Calculated properties

## BH2Cl/Ir(111) adsorption system
detailed balance with unit sticking on optB88-vdW//rev-vdW-DF2 results
remark: the same calculation in rev-vdW-DF2 missed its lab check on binding energies
base-10 logarithm of the desorption rate constant in s⁻¹ at 200 °C: -3.2
base-10 logarithm of the desorption rate constant in s⁻¹ at 300 °C: 0.3
base-10 logarithm of the desorption rate constant in s⁻¹ at 400 °C: 2.7